Computed values

Crystal; Symmetry; Case; Functional; Remark; Surface energy σ [J m⁻²]; lab value
Cu; Fm-3m; (331) surface, unreconstructed, vicinal to (111); LDA on rescaled PBEsol geometries; not checked against measurements; 2.0; Cu (Fm-3m): mean surface energy = 1.73 J/m²